DFT results

Task: estimate the r2SCAN result for CuHo2B4O10 (P2_1/c).
Answer: CBM effective mass 18.00 m₀

Task: estimate the r2SCAN result for NiCu2Ga8 intermetallic (C2/m).
Answer: Bader partial charge averaged over Ni sites -0.56 e, Bader partial charge averaged over Cu sites -0.35 e and Bader partial charge averaged over Ga sites 0.16 e

Task: estimate the r2SCAN result for the calcium nickel silicide CaNiSi2 (R-3m).
Answer: calculated band gap 0.00 eV

Q: What does r2SCAN give for Ca2AuZn2 intermetallic (C2/m)?
A: The average volume of calcium atoms by Bader partitioning is 15.5 Å3, the average volume of gold atoms by Bader partitioning is 31.7 Å3 and the average volume of zinc atoms by Bader partitioning is 26.6 Å3.

Task: estimate the r2SCAN result for the 99Ru Mössbauer spectrum of Y4RuAl12 (Im-3m).
Answer: δ_IS (Ru, rel. to Ru metal) -0.34 mm/s and Ru quadrupole interaction eQV_zz 0.00 mm/s

Q: What does HSE06 give for the sodium yttrium plutonium oxide Na3Y2PuO6 (C2/m)?
A: The calculated lowest direct bandgap is 2.95 eV.

Q: What does r2SCAN give for YSc2Se4 (Cmcm)?
A: The interband ε_2 averaged over 800–2500 nm is 7.4.

Task: estimate the r2SCAN result for FeCo6Ga5 intermetallic (Cmmm) (remark: metallic, and in good metals electrons carry most of the heat).
Answer: B/G 1.92, v_l 5.83 km/s, shear wave velocity 3.23 km/s, mean acoustic wave velocity 3.60 km/s, Θ_D 473 K and minimum lattice thermal conductivity 1.3 W/(m K)

Task: estimate the r2SCAN result for U2Os2Zn intermetallic (Immm).
Answer: Zn 3d PDOS per atom integrated over occupied states 9.9 and centroid of the occupied Zn 3d PDOS (E_F = 0) -7.42 eV

Q: What does r2SCAN give for SrScIn2 intermetallic (Pmma)?
A: The average volume of strontium atoms by Bader partitioning is 21.4 Å3, the average volume of scandium atoms by Bader partitioning is 14.0 Å3 and the average volume of indium atoms by Bader partitioning is 36.6 Å3.

Q: What does r²SCAN+rVV10 give for C2H8CdCl2N4S2 (Pmn2_1)?
A: The Cd 4d PDOS per atom integrated over occupied states is 10, the cadmium 4d band centre (filled states only, valence band top at zero) is -7.21 eV, the C 2p PDOS per atom integrated over occupied states is 1.9, the carbon 2p band centre (filled states only, valence band top at zero) is -5.97 eV, the N 2p PDOS per atom integrated over occupied states is 4.1 and the nitrogen 2p band centre (filled states only, valence band top at zero) is -5.74 eV.

Q: What does r²SCAN+rVV10 give for the strontium tin telluride SrSn4Te5 (Immm)?
A: The calculated lowest direct bandgap including spin-orbit interaction is 0.32 eV.

Task: estimate the r2SCAN result for Y2NiCu2 intermetallic (C2/m).
Answer: 450 nm reflectance 55 %, 550 nm reflectance 58 %, 633 nm reflectance 60 % and 650 nm reflectance 61 %

Task: estimate the r2SCAN result for CoPt6Ga intermetallic (P4/mmm).
Answer: calculated E_g^SOC 0.00 eV

Q: What does r2SCAN give for Zr4Ta3 intermetallic (P6/mmm)?
A: The spectral position of the reflectivity minimum is 510 nm and the reflectivity at the bottom of the spectral dip is 56 %.

Task: estimate the r2SCAN result for LiNaP2O6 (C2/c).
Answer: effective electron mass at 2° to the c direction 0.47 m₀, electron effective mass along the b axis 0.54 m₀ and electron effective mass at 2° from the normal to the bc plane 0.67 m₀